the dissociation of adsorbed SiHF3 into adsorbed SiHF2 and F on Mo(111) was studied in harmonic transition-state theory on RPBE//rev-vdW-DF2 (remark: it probably has a faster way to split; the saddle is mainly another motion than the bond's breaking; the reactant is unbound in this method, so this means little), where its log10 of the forward rate constant in s⁻¹ at 200 °C equals 9.2, its log10 of the forward rate constant in s⁻¹ at 300 °C equals 9.8 and its log10 of the forward rate constant in s⁻¹ at 400 °C equals 10.2.
Within harmonic transition-state theory on optB88-vdW//rev-vdW-DF2, Mo(NH3)Cl5* dissociation to MoCl5* + NH3* on β-Mo2N(001) (Mo/N termination) (remark: the same calculation in rev-vdW-DF2 missed its lab check on barriers; only an estimate, as no saddle converged) is found to have a log10 of the forward rate constant in s⁻¹ at 200 °C of 7.8, a log10 of the forward rate constant in s⁻¹ at 300 °C of 8.8 and a log10 of the forward rate constant in s⁻¹ at 400 °C of 9.4.
CH3C(CH2)CHC(CH3)CH2O* + O* -> CH3C(CH)CHC(CH3)CH2O* + OH* on Ru (0001) was studied in harmonic transition-state theory on r²SCAN+rVV10//rev-vdW-DF2 (remark: the same calculation in rev-vdW-DF2 missed its lab check on barriers), where its log₁₀(k_1/s⁻¹), forward step, per site with θ = 1 for each adsorbed reactant, T = 200 °C equals -1.6, its log₁₀(k_1/s⁻¹), forward step, per site with θ = 1 for each adsorbed reactant, T = 300 °C equals 1.1, its log₁₀(k_1/s⁻¹), forward step, per site with θ = 1 for each adsorbed reactant, T = 400 °C equals 3.0 and its log10 of the reverse reaction rate per site in s⁻¹ at unit coverages and 300 °C equals 2.5.
Within harmonic transition-state theory on RPBE//rev-vdW-DF2, the reaction hfac* + O* → CF3C(O)CC(CF3)O* + OH* on Ir(211) (hfac: hexafluoroacetylacetonate) (remark: a much lower path may exist) is found to have a log₁₀(k_1/s⁻¹), forward step, per site with θ = 1 for each adsorbed reactant, T = 200 °C of -4.2, a log₁₀(k_1/s⁻¹), forward step, per site with θ = 1 for each adsorbed reactant, T = 300 °C of -1.1, a log₁₀(k_1/s⁻¹), forward step, per site with θ = 1 for each adsorbed reactant, T = 400 °C of 1.0 and a log10 of the reverse reaction rate per site in s⁻¹ at unit coverages and 300 °C of -2.2.
Rh(acac)3* → Rh(acac)2* + acac* on Rh(111) (acac: acetylacetonate) was studied in harmonic transition-state theory on r²SCAN+rVV10//rev-vdW-DF2 (remark: the same calculation in rev-vdW-DF2 missed its lab check on barriers; the energy of spin polarization is rev-vdW-DF2's; only an estimate, as no saddle converged; the slab's lower magnetic state isn't used), where its log10 of the forward rate constant in s⁻¹ at 200 °C equals 3.7, its log10 of the forward rate constant in s⁻¹ at 300 °C equals 5.4, its log10 of the forward rate constant in s⁻¹ at 400 °C equals 6.6, its log10 of the reverse reaction rate per site in s⁻¹ at unit coverages and 300 °C equals -8.0 and its log10 of the reactive sticking coefficient at 300 °C equals 0.0.
*CCCHCC → *CCCCC + *H on the Al/Co-terminated CoAl(110) facet was studied in harmonic transition-state theory on optB88-vdW//rev-vdW-DF2 (remark: the same calculation in rev-vdW-DF2 missed its lab check on barriers), where its log10 of the forward rate constant in s⁻¹ at 200 °C equals -3.2, its log10 of the forward rate constant in s⁻¹ at 300 °C equals -0.3, its log10 of the forward rate constant in s⁻¹ at 400 °C equals 1.7 and its log10 of the reverse reaction rate per site in s⁻¹ at unit coverages and 300 °C equals 4.2.
Within harmonic transition-state theory on r²SCAN+rVV10//rev-vdW-DF2, the reaction cyclo[CH2CH2CH2CH2CH2CH2CHCH]* → cyclo[CH2CH2CH2CHCH2CH2CHCH]* + H* on Cu(111) (remark: the same calculation in rev-vdW-DF2 missed its lab check on barriers) is found to have a log10 of the forward rate constant in s⁻¹ at 200 °C of -2.2, a log10 of the forward rate constant in s⁻¹ at 300 °C of 0.4, a log10 of the forward rate constant in s⁻¹ at 400 °C of 2.3, a log10 of the reverse reaction rate per site in s⁻¹ at unit coverages and 300 °C of 7.9 and a log10 of the reactive sticking coefficient at 300 °C of -7.6.
the reaction SiN(CH3)2* + H* → HN(CH3)2* + Si* on Si-terminated Mo5Si3(110) was studied in harmonic transition-state theory on r²SCAN+rVV10//rev-vdW-DF2 (remark: the same calculation in rev-vdW-DF2 missed its lab check on barriers; the saddle is only one stage's, and another may be higher; DFT didn't follow the whole path), where its log₁₀(k_1/s⁻¹), forward step, per site with θ = 1 for each adsorbed reactant, T = 200 °C equals -8.5, its log₁₀(k_1/s⁻¹), forward step, per site with θ = 1 for each adsorbed reactant, T = 300 °C equals -4.8, its log₁₀(k_1/s⁻¹), forward step, per site with θ = 1 for each adsorbed reactant, T = 400 °C equals -2.2 and its log10 of the reverse reaction rate per site in s⁻¹ at unit coverages and 300 °C equals 4.7.
the reaction C2H2* → CHC* + H* on Si-terminated Mo3Si(110) was studied in harmonic transition-state theory on optB88-vdW//rev-vdW-DF2 (remark: the same calculation in rev-vdW-DF2 missed its lab check on barriers), where its log10 of the forward rate constant in s⁻¹ at 200 °C equals 5.1, its log10 of the forward rate constant in s⁻¹ at 300 °C equals 6.5, its log10 of the forward rate constant in s⁻¹ at 400 °C equals 7.5, its log10 of the reverse reaction rate per site in s⁻¹ at unit coverages and 300 °C equals 11.2 and its log10 of the reactive sticking coefficient at 300 °C equals 0.0.